Simulation summary

At the DFT-PBE level, ZnCdP2O7 (C2) (remark: doubtful: the cell and its end members may not have kept one structure) shows a mixing enthalpy with respect to C2/m Zn2P2O7 and C2/m Cd2P2O7 of 4.351 meV per atom.